DFT results

Calculations on CsNaCdTe<sub>2</sub> (space group I-4m2) with DFT-PBEsol yield a crystal density of 4.972 g/cm^3, an average nearest-neighbor distance ⟨d<sub>NN</sub>⟩ of 3.153 angstrom, a lattice constant a of 4.758 angstrom, a lattice constant c of 15.45 angstrom and a Te-site bond length averaged over the 4 nearest neighbours of 2.947 angstrom.